## Rb<sub>2</sub>BaOsO<sub>6</sub> (No. 148)
r2SCAN with spin-orbit coupling results
spin splitting at the top of the valence band with the r2SCAN meta-GGA: 0.000 meV
r2SCAN Rashba coefficient α<sub>R</sub> at the valence band maximum: 0.00 eV Å
CB-edge spin splitting Δ<sub>c</sub> from r2SCAN: 0.000 meV
Rashba coupling strength α<sub>R</sub> at the bottom of the conduction band in r2SCAN: 0.00 eV Å
valley splitting at the valence band maximum (r2SCAN): 0.000 meV

## HfZrNb<sub>2</sub>Te<sub>2</sub> (No. 99)
PBE results
total magnetic moment per atom: 0.00 μB/atom

## K2CoPdF6 (I4/m)
HSE06 results
mean atomic volume: 14.6 Å³/atom

## rock-salt CsF
HSE06 results
theoretical band gap E<sub>g</sub>: 7.37 eV
measured: band gap 10.0 eV

## Cs<sub>4</sub>Tl<sub>3</sub>Fe<sub>2</sub>F<sub>11</sub> (No. 139)
r2SCAN+U results
highest magnetic moment on any atom: 3.42 μB
saturation magnetic polarisation J<sub>s</sub>: 0.00 T
ferromagnetic stabilization energy relative to the lowest competing magnetic order: -30 meV per magnetic atom

## TiNbB<sub>4</sub> (No. 191)
r2SCAN results
bulk modulus B<sub>0</sub>: 278 GPa

## AgCu<sub>2</sub>PS<sub>4</sub> (No. 31)
HSE06 results
theoretical smallest direct gap: 2.60 eV

## KSiF<sub>5</sub> (No. 102)
PBE results
total magnetic moment per atom: 0.00 μB/atom